Crystal & Space group & System & Functional & Remark & Result \\
\hline
aqueous cleavage of the Si-O bond of Si(C(CH3)3)(CH3)2-OSiH3 (a cluster model of a silylated oxide or low-k film) by OH⁻ & - & extra explicit waters: 3, etchant: 1 M, mechanism: associative & r2SCAN-D4/SMD//B3LYP-D4 & this method missed its lab check & ΔG‡(25 °C, largest rise from reactants or any earlier minimum) 90.5 kJ/mol; log10 of the pseudo-first-order Eyring rate constant per bond in s⁻¹ at 25 °C and 1 mol/L etchant -3.1 \\
OH⁻-mediated In–P bond scission in the InP model cluster InCl$_2$(H$_2$O)-PH$_2$ in water & - & 3 additional explicit water molecules, 1 M etchant, hydrolysis & ωB97M-V/C-PCM//B3LYP-D4 & this method missed its lab check; in ωB97M-V/SMD it lies below a neighboring minimum, so is no barrier from that side; includes the metal's uptake of water; the metal may hold too few waters & ΔG of TS2 vs. separated reactants (In–P cleavage, 25 °C) -40.8 kJ/mol \\
a-GaZnO (Ga:Zn = 5:1) & - & Ga atom (bonded to 5 O; 3.78 Å from the defect) at an O vacancy with one H 2.2 Å away (charge -1; as H on metal; the missing O was bonded to 2 Ga and 1 Zn; the metals nearest to the vacant site are Ga at 1.6 Å, Ga at 1.7 Å, Zn at 2.4 Å, Ga at 3.0 Å and Ga at 3.1 Å) & HSE06 on r2SCAN geometries & such values missed their lab check; a learned potential made the glass; metals trap two of the electrons & nuclear quadrupole coupling constant C_Q of ⁷¹Ga 17.1 MHz \\
aqueous-phase reaction between SiH$_2$(NH$_2$)(SiH$_3$) and H$_2$O$_2$ forming SiH$_2$(NH$_2$)(OSiH$_3$) and H$_2$O & - & pure water as a continuum only, non-dissociated solutes at 1 mol/L & r2SCAN-D4/SMD//B3LYP-D4 & checked against only a few measurements & ΔG$_{rxn}$ at 25 °C -521.4 kJ/mol \\
amorphous In-Ga-Zn oxide (In:Ga:Zn = 10:1:1) & - & In atom (bonded to 4 O; 3.79 Å from the defect) at interstitial H (charge +1; as a hydroxyl; nearest metals In at 2.4 Å, In at 2.6 Å, In at 2.7 Å, In at 2.8 Å and In at 3.1 Å) & r²SCAN & such values missed their lab check, which had only other elements; a learned potential made the glass & C_Q(¹¹⁵In) -216 MHz; EFG asymmetry parameter η 0.70 \\
the aqueous cleavage of the Si-O bond of SiF3-OSiH3 (a cluster model of SiO2) by OH⁻ & - & 6 further explicit waters, etchant at 1 mol/L, an alternative to the lowest path found, associative path & r2SCAN-D4/SMD//B3LYP-D4 & this method missed its lab check; rough, as a constrained structure stands in for a saddle & ΔG‡(25 °C, largest rise from reactants or any earlier minimum) 42.6 kJ/mol \\
reaction Rh(cyclo[CH2CH2CHCHCH2CHCHCH])(Cp)* → Rh(Cp)* + cyclo[CH2CH2CHCHCH2CHCHCH]* on Rh(100) & - & - & rev-vdW-DF2 & close to its periodic image, so may depend on the cell's size; DFT didn't follow the whole path; an earlier saddle may be higher & TS Rh···C distance (bond cleavage) 3.03 Å; imaginary frequency of the transition state (magnitude, rigid slab) 66 cm^-1; net charge on the adsorbate at the saddle point (Bader partitioning) -0.45 e; zero-point vibrational energy correction to the forward reaction barrier -0.05 eV \\
Mo$_3$Si & Pm$\bar{3}$n, #223 & bromine trapped by the silicon vacancy & r²SCAN & not checked against measurements; the small cell strains the interstitial, raising its energy & log₁₀(N$_{vac}$/N$_{host}$) for a trapped Br fraction of 0.5 at T = 100 °C -111.8; log₁₀(N$_{vac}$/N$_{host}$) for a trapped Br fraction of 0.5 at T = 400 °C -62.4; log₁₀(N$_{vac}$/N$_{host}$) for a trapped Br fraction of 0.5 at T = 800 °C -39.4 \\
gaseous TaHF4 & - & name: tetrafluorohydridotantalum & binary-encounter-Bethe (BEB) theory on G0W0 levels//ωB97X-D3(BJ) & not checked against measurements & maximum total EI cross section 8.83 Å²; electron ionization (EI) cross-section peak energy 110 eV \\
amorphous oxide with a metal composition of In:Ga:Zn = 1:3:2 & - & O atom (neighbours Ga at 1.84 Å (which has 4 O), Ga at 1.88 Å (4 O), Ga at 1.98 Å (5 O), In at 2.53 Å (6 O); 2.4 Å from the defect) at an O vacancy (charge +2; the missing O was bonded to 1 In, 2 Ga and 1 Zn; nearest metals In at 2.1 Å, Zn at 2.3 Å, Ga at 2.4 Å, Ga at 2.4 Å and In at 2.8 Å) & HSE06 on r2SCAN geometries & such values missed their lab check; a learned potential made the glass & ¹⁷O quadrupole coupling constant (C_Q) 3.94 MHz; EFG asymmetry parameter η 0.28 \\
NO adsorbed on the hydroxylated monoclinic HfO$_2$ (001) surface (7.6 bridging OH/nm²) & - & molecularly adsorbed at 0.95 per nm² & ωB97M-V//r2SCAN+rVV10 & not checked against measurements & adsorption energy, negative when adsorption is favourable -0.33 eV \\
adsorbed Ni(CH$_2$CHCH$_2$)$_2$ on NiSi(111) (mixed Ni/Si termination, Cl precoverage 5.2 nm⁻²) & - & A = 1.16 nm² & RPBE//rev-vdW-DF2 & the same calculation in rev-vdW-DF2 missed its lab check on clean surfaces; the layer rearranges into a higher form than its reference, and a lower one may exist; the search may have missed a lower arrangement of the layer & surface binding energy of the adsorbate, E$_b$ (negative if bound) 0.61 eV \\
amorphous oxide with a metal composition of In:Ga:Zn = 2:1:2 & - & Zn atom (bonded to 4 O; 3.95 Å from the defect) at an O vacancy holding one H (charge -1; as H on metal; the missing O was bonded to 1 In, 1 Ga and 1 Zn; nearest metals Ga at 1.5 Å, Zn at 1.9 Å, In at 2.0 Å, Zn at 3.4 Å and Zn at 3.7 Å) & r²SCAN & such values missed their lab check; a learned potential made the glass; it may ionize in a larger cell; metals trap two of the electrons, and in HSE06 such forms are almost never as stable as charge +1 & electric quadrupole interaction constant C_Q(⁶⁷Zn) -24.7 MHz; EFG asymmetry parameter η 0.36 \\
HfZrO$_4$ & Pc, #7 & vacancy–Ta complex (VO–TaHf), polar orthorhombic phase, Hf and Zr in alternate (001) planes, charge 0, spin 1/2, on the O site with 2 Hf and 2 Zr at a mean 2.19 Å, about C1 symmetry, nucleus: Hf with 7 O at 2.04 to 2.25 Å, 3.51 Å from the atom with the most spin & HSE & hardly checked against measurements for such a metal; the isotropic part lacks core polarization & ¹⁷⁷Hf A-tensor eigenvalue of smallest magnitude 15.4 MHz; ¹⁷⁷Hf principal hyperfine coupling constant (middle by magnitude) 16.1 MHz; largest-magnitude principal value of the ¹⁷⁷Hf hyperfine tensor 17.4 MHz \\
initially clean InP(110) after adsorption of 16.3 O atoms per nm² & - & reaction O(g) → O(surface), cell area 1.47 nm² & r2SCAN+rVV10 & this method missed its lab check on metals; a rebuilt layer, which a real surface needn't reach & average ΔE of reaction over the coverage range from zero to the present coverage -5.97 eV \\
clean Cu(100) & - & ordered monolayer of the alcohol C4H10O (R-OH → RO* + ½ H2, R = butyl), 5.26 molecules/nm², 2 per cell & optB88-vdW on rev-vdW-DF2 geometries & not checked against measurements & per-molecule reaction energy ΔE$_r$ (from the uncoated surface and gaseous reactant, ΔE$_r$ < 0 favorable) -0.89 eV \\
cubic zinc-blende AlN with 8.33% of the cations substituted by Sr and 8.33% by Sn & - & zero stress, one Al$_{40}$Sr$_4$Sn$_4$N$_{48}$ special quasirandom structure (SQS) & r2SCAN+rVV10 & - & ECN(Al) 3.9; average length of bonds to Al 1.905 Å; ECN(Sn) 4.0; average length of bonds to Sn 2.062 Å; ECN(Sr) 4.0; average length of bonds to Sr 2.371 Å \\
diamond cubic Si & Fd$\bar{3}$m, #227 & Na–Zn complex (Na$_{\mathrm{i}}$–Zn$_{\mathrm{Si}}$), charge 0, spin 1/2, about Cs symmetry, nucleus: Si with 4 Si at 2.35 to 2.36 Å, 6.05 Å from the atom with the most spin, mean of 2 alike & DD-PBE0 on HSE06 geometries & probably depends on the cell's size; the isotropic part lacks core polarization & ²⁹Si isotropic hyperfine coupling constant -5.59 MHz; silicon-29 dipolar hyperfine coupling constant (A∥ − A$_{iso}$)/2 -3.58 MHz \\
ferroelectric LiNbO3 & R3c & K on Li's site & DD-RSH-CAM & - & nearest-neighbor K-O distance (charge state +4) 2.47 Å; off-centre displacement of the K atom at charge +4 0.55 Å; nearest-neighbor K-O distance (charge state 0) 2.33 Å; off-centre displacement of the K atom at charge 0 0.47 Å \\
slab model of the monoclinic Hf$_{0.5}$Zr$_{0.5}$O$_2$ ($\bar{1}$11) surface (P21/c, free-standing, 6 cation layers) & - & Hf and Zr in alternate planes, bare, doped with 1 Ta for Hf and 1 N for O per 44 Å² cell, dopants in the middle layers & LDA on r2SCAN+rVV10 geometries & not checked against measurements & Ta solution energy with monoclinic TaON as source and monoclinic HfO$_2$ as sink 0.530 eV per Ta; absolute change on doping in the vacuum-level difference between the two faces 0.14 eV \\
hydroxylated α-Al2O3(0001), with 15.3 bridging OH per nm² & - & O atom (in CH3AlClO3; bonded to 2 O) of the adsorbed product of the step O-AlMeCl* + O3 → O-AlCl(CH2-OOOH)* (earlier: AlMe2Cl monomer binds at O-H and loses Me as CH4), coverage 0.73 per nm² & HSE06 ΔSCF on r2SCAN+rVV10 geometries & not checked against measurements; the product may have lower forms; less sure, as electrons probably drifted into a level that the hole pulls down & core-level O 1s binding-energy shift relative to O bonded to 2 O in gaseous O$_3$ -8.44 eV \\
amorphous oxide with a metal composition of In:Ga:Zn = 3:2:1 & - & Ga atom (bonded to 4 O at 1.80 to 1.89 Å), quenched, defect-free, sample ID 5 & r2SCAN with semicore states & such values missed their lab check; a learned potential made the glass; the sign means little, as η is near 1 & nuclear quadrupole coupling constant C_Q of ⁷¹Ga -24.4 MHz \\
B-precovered Mo(321) (16.2 B per nm²) with adsorbed MoF$_6$ & - & A = 1.11 nm² & RPBE//rev-vdW-DF2 & the same calculation in rev-vdW-DF2 missed its lab check on clean surfaces; the search may have missed a lower arrangement of the layer & surface binding energy of the adsorbate, E$_b$ (negative if bound) -1.08 eV \\
GaN(0001) with 3 Cl per 4 outermost Ga atoms & - & reaction Ga(OiPr)* + Cl* + iPrOH(g) → Ga(OiPr)2* + HCl(g) at a top Ga atom (originally bonded to 3 N and 2 Cl), cell area 1.05 nm² & HSE06-D3(BJ)//r2SCAN+rVV10 & not checked against measurements; a state may be metastable; the polar slab has an unscreened field & energy of reaction for ligand uptake 0.90 eV \\